Calculated properties

| formula | symmetry | system | experiment | theory | remark | result |
|---|---|---|---|---|---|---|
| TaNb3VN5 | R3m | at 2 GPa | - | TPSS | - | density of states within about 0.2 eV of the Fermi level 0.539 states/eV per atom |
| PtPd3Ge2Si2 | Pm | uniaxial strain ∥ [100]: +0.5% | - | PBEsol | - | density of states within about 0.2 eV of the Fermi level 0.259 states/eV per atom; energy relative to the unstrained cell 0.120 meV/atom; uniaxial stress, positive in tension 0.481 GPa |
| Ge3Si | P-3m1 | +1.6% [0001] uniaxial strain, lateral dimensions fixed | - | Tersoff (force field) | - | energy relative to the unstrained cell 2.930 meV/atom; uniaxial stress, positive in tension 2.642 GPa |
| CTi2O6 | C222 | - | - | PBE | - | volume 15.4 Å³/atom |
| PtCdPb | P-42m | - | - | SevenNet-l3i5 (machine-learned potential) | - | volume 24.7 Å³/atom |
| TaSiC2 | R3m | - | - | PET-OMAD-S (machine-learned potential) | - | volume 12.2 Å³/atom |
| HgS | P63mc | biaxially strained by +2.25% in the (0001) plane, cell otherwise fixed | - | Stillinger-Weber (force field) | - | energy relative to the unstrained cell 11.99 meV/atom; mean in-plane stress, positive in tension 3.267 GPa |
| Al3PAsSb | P3m1 | at the lattice parameters of Ga3PAsSb | - | MACE-MPA-0 (machine-learned potential) | - | elastic constant C44 28.15 GPa; Poisson's ratio (Hill average) 0.295; longitudinal speed of sound in a polycrystal 5.532 km/s; transverse speed of sound in a polycrystal 2.982 km/s; elastic Debye temperature 340.4 K |
| ilmenite-type MgSiO3 | - | under biaxial strain of -2% in the (0001) plane | - | PBEsol | - | energy relative to the unstrained cell 12.39 meV/atom; mean in-plane stress, positive in tension -11.38 GPa |
| Ti2Nb3Si3 | P63/mcm | - | - | PET-OMAD-S (machine-learned potential) | - | elastic constant C44 38.33 GPa; Poisson's ratio (Hill average) 0.338; longitudinal speed of sound in a polycrystal 6.128 km/s; transverse speed of sound in a polycrystal 3.035 km/s; elastic Debye temperature 408.0 K |
| HfZrO4 | P2/c | - | - | PBEsol | - | volume 14.0 Å³/atom |
| NbWS3Se | - | 2D slab | - | rev-vdW-DF2 | doubtful | work function 6.00 eV |
| BeCdSSe | P3m1 | - | - | RPBE+U | - | lowest optical phonon at the zone centre (negative if imaginary) 78.90 cm⁻¹ |
| zinc-blende CdS | F-43m | at 3 GPa | - | Stillinger-Weber (force field) | - | enthalpy relative to the wurtzite structure 0.000 meV/atom |
| A15 Nb3Sb | - | uniaxial strain ∥ [001]: -0.8% | - | PBE | - | energy relative to the unstrained cell 1.096 meV/atom; uniaxial stress, positive in tension -2.244 GPa |
| HfO2 | P42/nmc | - | HfO2 (phase not stated): static permittivity = 25 (298 K) | LDA | - | static dielectric constant 40.5 |
| beta-InSe | - | - | - | revPBE+D3(BJ) | - | shear modulus (Hill average) 15.74 GPa; Young's modulus (Hill average) 40.30 GPa; elastic constant C11 64.88 GPa; elastic constant C12 22.58 GPa; elastic constant C13 16.33 GPa |
| TaGaCGe | R3m | - | - | PBEsol | - | formation energy 0.47 eV/atom |
| WSi2 | P6/mmm | - | - | PBE | doubtful | density of states within about 0.2 eV of the Fermi level 0.419 states/eV per atom |
| Ba2Te3 | I41md | - | - | MACE-MPA-0 (machine-learned potential) | - | bulk modulus 28 GPa |
| GaAlBaO3Br2 | P-62c | - | - | PBEsol | - | volume 18.6 Å³/atom |
| Al2GaInSb4 | Pm | uniaxial strain ∥ [001]: -0.5% | - | PBE0@PBE | - | computed band gap 1.46 eV |
| SnZnCl6 | - | 2D slab, at the lattice parameters of ZnGeCl6 | - | HSE06@PBE | - | ionization potential 8.81 eV |
| MoTiSSe3 | P3m1 | - | - | PBE+D3(BJ) | - | volume 19.6 Å³/atom |